Computed values

| Formula | Symmetry | Case | Theory | Result |
|---|---|---|---|---|
| tetragonal Fe$_{3}$B | I-4 | - | DFT (r2SCAN) | magnetic moment 1.82 μB/atom |
| LaPt3Al2 | P6/mmm | (20-21) surface | DFT (r2SCAN) | work function 3.81 eV |
| monoclinic LaTaO$_{4}$ | P2$_{1}$/c | $\mathrm{Co_{i}}$ | r2SCAN, against HSE06's band edges | defect's donor level, below the conduction-band bottom 0.96 eV; defect's deepest level, from the nearer band edge 1.97 eV; defect's acceptor level, above the valence-band top 4.06 eV |
| Y$_{4}$ZnSi$_{3}$ (yttrium zinc silicide) | Pmm2 | $\mathrm{N_{i}}$ | DFT (r2SCAN) | change of the cell's net moment with one N atom added 0.41 μB |
| CdGaON | Pna2$_{1}$ | - | r2SCAN+rVV10 | magnetic moment 0.00 μB/atom |
| EuMoO$_{4}$ (europium molybdenum oxide) | I4$_{1}$/a | - | hybrid DFT (HSE06) | calculated band gap 0.89 eV |
| Co$_{16}$PtSi$_{15}$ (cobalt platinum silicide) | Fm-3m | - | DFT (r2SCAN) | density 7.59 g/cm³; energy above competing phases 147 meV/atom; cohesive energy 5.05 eV/atom; states at Fermi level 0.19 per eV per atom |
| Sr4Ti3O10 | I4/mmm | - | DFT (r2SCAN) | shear modulus 99 GPa; Young's modulus 247 GPa |